Simulation summary

## MgZn3S4 (P-43m)
HISS results
compression modulus: 76 GPa

## Zn2CdBe4STe6 (#8)
DFT (r2SCAN) results
calculated E_gap: 2.01 eV

## Nb2SnS6 (#12)
r2SCAN+rVV10 results
crystal density: 4.301 g/cm3
avg. NN distance rNN: 2.496 Å
a-axis lattice constant: 15.82 Å
unit-cell parameter b: 3.474 Å
lattice constant c: 7.220 Å
lattice parameter β (conventional cell): 104.8 degrees

## KAgPtF6 (#149), biaxially strained by +2% in the (0001) plane
PET-OMat-S (machine-learned potential) results
cell volume per atom: 18.8 A^3/atom

## KAgHgS2 (#12), biaxially strained by -3% in the (010) plane
evGW@r2SCAN results
calculated minimum direct band gap: 1.228 eV

## V2MoSe2Te4 (P3m1)
hybrid DFT (HSE06) results
calculated E_gap: 0.43 eV

## MgZnZr2P4O16 (#12)
SevenNet-0 (machine-learned potential) results
formation energy: -2.57 eV per atom

## CrSn2TaO8 (Immm)
r2SCAN+rVV10 results
largest on-site spin moment: 2.551 μ_B

## Sn2Ta2O7 (C2/m), +2% biaxial strain in the (001) plane
DFT (r2SCAN) results
maximum first-shell Ta–neighbour separation r_max: 1.968 Å
strain perpendicular to the (001) plane: -1.996 %

## Cu3AgGa5 (I-4m2)
DFT-PBEsol results
formation energy: -0.04 eV per atom

## Fe5Co2Ni (#139), biaxially strained by +2% in the (001) plane, cell otherwise fixed
DFT (r2SCAN) results
electronic density of states near the Fermi level (within about 0.2 eV): 0.576 states/eV per atom
spin polarisation in the vicinity of the Fermi level: -53.51 %
largest on-site spin moment: 3.035 μ_B
mean biaxial stress (tension positive): 7.848 GPa

## Ir3Ni3Ge2Si2 (Cm)
DFT-PBEsol results
formation energy: -0.32 eV per atom